We ran GGA-PBEsol on triclinic Bi<sub>4</sub>O<sub>7</sub> (P-1, triclinic) (-2% biaxial strain in the (001) plane) and found that its energy difference ΔE with respect to the unstrained lattice is 6.146 meV per atom and its mean biaxial stress (tension positive) is -3.325 GPa.
We ran PET-MAD-S 1.6 (machine-learned potential) on K2NaIrH6 (Fm-3m) and found that its longitudinal sound speed in the polycrystalline material is 3.904 km s⁻¹, its transverse acoustic velocity v<sub>T</sub> in polycrystalline form is 2.268 km s⁻¹ and its Debye temperature from elastic wave velocities is 318.3 K.
We ran r2SCAN+SOC on cubic IrMn<sub>3</sub> (Pm-3n, cubic) (remark: not the ground state) and found that its DOS near E<sub>F</sub> (about ±0.2 eV) is 1.107 states/eV per atom, its maximum atom-resolved spin moment is 3.809 μB and its maximum absolute site-resolved orbital moment m<sub>orb</sub> is 0.055 μB. In the lab, IrMn3 (L12 (AuCu3 type), Pm-3m) shows an ordered moment of 2.6 μB (for Mn).
When tetragonal AlNa<sub>2</sub>H<sub>5</sub> (P4/mmm, tetragonal) is calculated with GGA-PBEsol, the elastic modulus C<sub>13</sub> is 9.36 GPa, the elastic modulus C<sub>33</sub> is 89.14 GPa, the elastic modulus C<sub>44</sub> is 2.11 GPa and the Poisson's ratio ν<sub>H</sub> in the Hill approximation is 0.344.
We ran BEEF-vdW on monoclinic HfTe<sub>2</sub>Se (P2<sub>1</sub>/m, monoclinic) and found that its atomic volume is 28.4 Å³ per atom.
When Mg5ZnO6 (R32) (+1% biaxial strain in the (0001) plane) is calculated with r²SCAN, the lattice strain perpendicular to the (0001) planes is -0.694 %.
When triclinic CaSrSb<sub>4</sub> (P-1, triclinic) is calculated with GGA-PBEsol, the DOS near E<sub>F</sub> (about ±0.4 eV) is 0.315 states/eV per atom.
We ran HSEsol+SOC on cubic barium zirconium selenide (BaZrSe<sub>3</sub>) (Pm-3m, cubic) and found that its theoretical E<sub>g</sub> is 0.47 eV.
We ran GGA-PBEsol on ZrTa2Ru (P4mm) and found that its ρ<sub>0λ</sub> averaged over transport directions is 8.465 10⁻¹⁶ Ω m², its product of resistivity and electron mean free path in the ab plane is 7.236 10⁻¹⁶ Ω m², its c-axis resistivity–mean free path product is 12.82 10⁻¹⁶ Ω m², its Poisson's ratio ν<sub>H</sub> in the Hill approximation is 0.324, its longitudinal sound speed in the polycrystalline material is 4.763 km s⁻¹ and its transverse acoustic velocity v<sub>T</sub> in polycrystalline form is 2.431 km s⁻¹.
When monoclinic Se<sub>2</sub>S (C2, monoclinic) (+1% biaxial strain in the (010) plane) is calculated with HSE06+D3, the theoretical E<sub>g</sub> is 2.49 eV.
When orthorhombic AlGa<sub>2</sub>As<sub>3</sub> (Pmm2, orthorhombic) is calculated with DFT-LDA (remark: doubtful: it includes the strain energy of another functional's geometry), the E<sub>form</sub> is -0.38 eV/atom.
When rhombohedral SnPb<sub>2</sub>I<sub>6</sub> (R-3m, rhombohedral) is calculated with rVV10, the bulk modulus K is 17 GPa.
When tetragonal ZrMgBaSe<sub>4</sub> (P4/nbm, tetragonal) is calculated with r²SCAN, the atomic volume is 32.6 Å³ per atom.
When smithsonite (zinc(II) carbonate) (at 1.5 GPa) is calculated with HSE, the theoretical direct gap E<sub>g</sub>,dir is 6.848 eV.
We ran GGA-PBEsol on Ti2MoZr6N3 (C2/m) and found that its DOS near E<sub>F</sub> (about ±0.4 eV) is 0.747 states/eV per atom.
When monoclinic SnBe<sub>2</sub>GeP<sub>2</sub>As<sub>2</sub> (C2, monoclinic) is calculated with DFT-LDA, the transverse acoustic velocity v<sub>T</sub> in polycrystalline form is 3.420 km s⁻¹ and the Debye temperature from elastic wave velocities is 420.8 K.
When tetragonal AgMgRbTe<sub>2</sub> (I-4m2, tetragonal) is calculated with PBEsol+D3(BJ), the atomic volume is 28.6 Å³ per atom.
When In2Ga2AsSb3 (Pm) is calculated with PET-OMat-S (machine-learned potential), the atomic volume is 31.5 Å³ per atom.
When BaIr2Ru (R3m) is calculated with MACE-MPA-0 (machine-learned potential), the Hill-averaged shear modulus G<sub>H</sub> is 32.96 GPa, the polycrystalline Young's modulus (Hill) is 86.96 GPa, the elastic modulus C<sub>11</sub> is 209.2 GPa, the elastic modulus C<sub>12</sub> is 109.7 GPa, the elastic modulus C<sub>13</sub> is 16.73 GPa and the elastic modulus C<sub>33</sub> is 102.9 GPa.
When D019 Mn<sub>3</sub>Ge (+2.4% biaxial strain in the (11-20) plane) is calculated with PET-OMat-S (machine-learned potential), the lowest zone-center optical phonon frequency (negative if imaginary) is 53.40 cm-1.
When Ta4TiW5 (P4/mmm) is calculated with AM05, the DOS near E<sub>F</sub> (about ±0.2 eV) is 0.919 states/eV per atom.
We ran r²SCAN on tetragonal Al<sub>3</sub>PtLa (I4mm, tetragonal) and found that its c-axis resistivity–mean free path product is 16.47 10⁻¹⁶ Ω m².
When hexagonal magnesium carbodiimide (MgCN<sub>2</sub>) (P6<sub>3</sub>/mmc, hexagonal) (+0.75% shear strain between [1-100] and [11-20]) is calculated with GGA-PBEsol, the theoretical direct gap E<sub>g</sub>,dir is 3.897 eV.
When tetragonal AlGaSc<sub>2</sub>N<sub>4</sub> (P4mm, tetragonal) is calculated with HSE, the theoretical E<sub>g</sub> is 1.38 eV.